Calculated properties

Rb7V2I5Br6 (C2/m)
functional: r2SCAN+U
net magnetization: 0.00 μ_B/atom